Simulation summary

1. bare Co(0001), surface Co atom (bonded to 9 Co, and to Mo of the adsorbate; 0.2 Å below the adsorbate-free surface's top heavy atom) beside reacted MoCl5 (split into Cl4Mo (on Co) and Cl (on Co)), coverage 1.19 per nm²: r2SCAN ΔSCF on r2SCAN+rVV10 geometries (remark: its lab check passed, but had no case like this; other products may be lower; about the mean of a spin-split line) core-level Co 2p3/2 binding-energy shift (relative to the substrate's own line) 0.17 eV, initial-state part of the Co 2p3/2 shift (relative to the substrate's own line) 0.03 eV, final-state (screening) part of the Co 2p3/2 shift (relative to the substrate's own line) 0.14 eV
2. CoSi2(111) (bare, Si-Co-Si termination), surface Co atom (bonded to 7 Si, and to Zn of the adsorbate; 0.6 Å below the adsorbate-free surface's top heavy atom; one of 2 alike) beside reacted ZnEt2 (split into C2H5Zn (on Co and Si) and C2H5 (on Si)), adsorption density 0.91 nm⁻²: RPBE ΔSCF on r2SCAN+rVV10 geometries (remark: its lab check passed, but had no case like this; other products may be lower) core-level Co 2p3/2 binding-energy shift (relative to the substrate's own line) -0.28 eV